Simulation summary

| Compound | Space group | Case | Method | Remark | Specific surface energy [J/m2] |
|---|---|---|---|---|---|
| Ti2In | P63/mmc | (11-20) surface, 4.7 Å film | SevenNet-0 (machine-learned potential) | - | 1.24 |
| Nb-Au compound NbAu2 | Cmcm | (0 0 1) slab, slab thickness = 12.0 Å | rev-vdW-DF2 | doubtful: it includes the strain energy of another functional's geometry | 1.32 |
| Cd-Sn-Bi compound CdSnBi2 | I-42d | (1 1 0) slab, slab thickness = 4.7 Å | DFT-HSE06 | doubtful: it includes the strain energy of another functional's geometry | 0.28 |
| strontium palladium phosphide (SrPd2P4) | I4/mmm | (1 0 0) slab, slab thickness = 13.8 Å | DFT-PBEsol | - | 0.67 |
| Sr-Mg-Zn-In compound SrMg2Zn2In2 | R-3m | (11-20) slab, slab thickness = 4.6 Å | DFT-PBEsol | - | 0.71 |
| TaW2Mo | Immm | (010) surface, 8.9 Å film | vdW-DF3-opt1 | doubtful: it includes the strain energy of another functional's geometry | 3.33 |
| BaS3 (barium trisulfide) | Aea2 | (1 0 0) slab, slab thickness = 13.7 Å | PET-MAD-S 1.6+D3(BJ) (machine-learned potential) | - | 0.39 |
| palladium selenide (Pd3Se) | Cmcm | (1 1 0) slab, slab thickness = 13.6 Å | r2SCAN-L | doubtful: it includes the strain energy of another functional's geometry | 1.01 |